formula & symmetry & case & functional & result \\
\hline
Ni₂InSbO₆ & R3, #146 & at 600 K & r²SCAN+U & phonon thermal conductivity along the a axis 5.9 W/mK; phonon thermal conductivity along b 5.9 W/mK; phonon thermal conductivity parallel to c 6.2 W/mK \\
chromium tungsten oxide CrWO₃ & P2₁/c, #14 & at 300 K & r²SCAN+U & κL 10 W/mK; monoisotopic lattice thermal conductivity 10 W/mK; polycrystalline lattice thermal conductivity (100 nm grain size) 6.0 W/mK; lattice heat diffusivity 3.6 mm²/s; isochoric volumetric heat capacity 2.83 MJ/(m³ K); specific-heat-weighted anharmonic phonon linewidth in percent of frequency 1.4 \\
rubidium iron sulfide Rb₃FeS₃ & Cmce, #64 & at 300 K & r²SCAN+rVV10 & phonon thermal conductivity along the a axis 0.57 W/mK; phonon thermal conductivity along b 0.54 W/mK; phonon thermal conductivity parallel to c 0.69 W/mK \\
cesium potassium aluminum antimonide Cs₆K₃AlSb₄ & P6₃/mmc, #194 & at 300 K & r²SCAN+rVV10 & phonon thermal conductivity along the a axis 0.53 W/mK; phonon thermal conductivity along b 0.53 W/mK; phonon thermal conductivity parallel to c 0.44 W/mK \\